Computed values

substrate-free Hf0.5Zr0.5O2 film 2 cation layers thick, cut parallel to the (-111) plane of the monoclinic P21/c crystal, interleaved Hf and Zr atomic planes, adsorbate-free / one-shot HSE06 on r2SCAN+rVV10 orbitals and geometries (remark: this method missed its lab check; the k-mesh can miss a band edge) / ionisation energy (from the bulk band edge, face with the higher vacuum level): 7.78 eV / ionisation energy (from the bulk band edge, face with the lower vacuum level): 7.73 eV
isolated slab with 6 metal-atom layers built from bulk P42/nmc HfO2 in the (101) orientation, indexed with a = 3.6 Å, b = 3.6 Å, c = 5.2 Å, coverage of 2 H2O per 45 Å² on each surface / r2SCAN+rVV10 (remark: not checked against measurements; sensitive to the arrangement of H; the k-mesh can miss a band edge) / ionisation energy (face with the higher vacuum level): 6.93 eV / ionisation energy (face with the lower vacuum level): 6.85 eV / electron affinity (face with the higher vacuum level): 2.21 eV / electron affinity (face with the lower vacuum level): 2.13 eV / calculated band gap (counting any surface states): 4.72 eV
isolated slab with 5 metal-atom layers built from bulk ferroelectric Pca21 ZrO2 in the (111) orientation, P along c, 1 F⁻ added to the P+ surface and 1 H⁺ to the P− surface per 46 Å² / r2SCAN+rVV10 (remark: not checked against measurements; sensitive to the arrangement of H; the k-mesh can miss a band edge) / ionisation energy (polarization's positive face): 7.40 eV / ionisation energy (polarization's negative face): 6.27 eV / electron affinity (polarization's positive face): 3.14 eV / electron affinity (polarization's negative face): 2.01 eV / calculated band gap (counting any surface states): 4.26 eV